monoclinic Ta2Ti2C3 in C2/m was studied in DFT-r2SCAN, where its Ti-site bond length averaged over the 4 nearest neighbours equals 2.129 Å.